According to rev-vdW-DF2, SiSiSi adsorbed on the Mo(321) surface (remark: an adsorbate's atoms are at most weakly bonded to each other) has a shortest bond from adsorbate Si to surface Mo of 2.52 Å and a longest Si-Si bond length within the adsorbate of 2.88 Å.